Calculated properties

formula, symmetry, functional, volume per atom [A^3/atom]
monoclinic Si2CGe, Pm, PW91, 16.0